Calculated properties

Al4 As2 Li1 Ni1 (space group R-3m), spin-orbit: if heavy by DFT (r2SCAN) → phonon-limited resistivity at 300 K along the best direction in r2SCAN, with any correction for spin-orbit coupling 16.78 μΩ cm, ratio of the highest to the lowest resistivity by direction in r2SCAN, with any correction for spin-orbit coupling 6.33, phonon-limited resistivity at 77 K by Ziman's formula in r2SCAN, with any correction for spin-orbit coupling 2.46 μΩ cm, rise of the phonon-limited resistivity with temperature at 300 K in r2SCAN, with any correction for spin-orbit coupling 0.402 % per K, Drude lifetime of the electrons at 300 K in r2SCAN, with any correction for spin-orbit coupling 20.7 fs, plasma energy in r2SCAN, with any correction for spin-orbit coupling 3.19 eV
Be1 Si1 Zr1 (space group P6₃/mmc), spin-orbit: if heavy by DFT (r2SCAN) → phonon-limited resistivity at 300 K along the best direction in r2SCAN, with any correction for spin-orbit coupling 13.72 μΩ cm, ratio of the highest to the lowest resistivity by direction in r2SCAN, with any correction for spin-orbit coupling 1.09, phonon-limited resistivity at 77 K by Ziman's formula 1.23 μΩ cm, rise of the phonon-limited resistivity with temperature at 300 K in r2SCAN, with any correction for spin-orbit coupling 0.436 % per K, Drude lifetime of the electrons at 300 K in r2SCAN, with any correction for spin-orbit coupling 49.5 fs, plasma energy in r2SCAN, with any correction for spin-orbit coupling 2.61 eV